Computed values

## wurtzite CdS, C-on-Cd substitution
r2SCAN+rVV10 with HSE06 band edges results
remark: such peaks were too low in GaN
free-to-bound emission peak (radiative electron capture, initial q = +2): 0.84 eV

## amorphous indium gallium oxide with an atomic In:Ga ratio of 1:1, Ga atom (neighbours O at 1.84, 1.88, 1.91 and 1.93 Å; nearest metal Ga at 2.95 Å; 2.35 Å from the defect) at an O vacancy (charge +2; the missing O was bonded to 1 In and 2 Ga; nearest metals Ga at 2.3 Å, Ga at 2.3 Å, Ga at 2.6 Å, Ga at 2.8 Å and In at 3.1 Å)
DFT (r2SCAN) results
remark: not checked against measurements; a learned potential made the glass; without the cell's charged background, about 0.2 eV higher per unit of positive charge; with the core hole its sign may differ
initial-state Ga 1s core-level binding energy shift relative to the Ga average in the defect-free film: 0.56 eV
defect-induced initial-state shift in the Ga 1s binding energy of the same atom: 0.38 eV

## hexagonal BN, B vacancy paired with the N vacancy, at the measured lattice, charge -1, spin 1/2, about C2v symmetry, nucleus: N with 3 B at 1.44 to 1.50 Å, 2.48 Å from the atom with the most spin, mean of 2 alike
hybrid DFT (HSE06) results
a_iso(¹⁴N): 8.85 MHz
¹⁴N anisotropic hyperfine constant b (A∥ = a + 2b): 1.28 MHz
CQ(¹⁴N): 0.32 MHz
quadrupolar asymmetry parameter ηQ: 0.37
Voronoi spin population of the atom: 0.021 electrons
s-projected spin magnetization within the atom's PAW sphere: 0.003 electrons

## amorphous SiO₂ surface bearing 4.1 OH groups per nm², MoO2Cl2 adsorbed on a full inhibitor layer of trimethoxy(propyl)silane (bound by Si(nPr)(OMe)3 + H* → SiC5H13O2* + CH4O; 2.8 per nm²), cell footprint 1.45 nm², gas pressure set to 10 Pa
transition-state theory on rev-vdW-DF2//r2SCAN+rVV10 results
remark: not checked against measurements; one patch of a glass that a learned potential made; the slab has a lower form; with estimated vibrations
log10 of the fractional coverage of physisorbed or chemisorbed intact molecules in equilibrium with the gas at 400 °C, not counting reactions: -10.8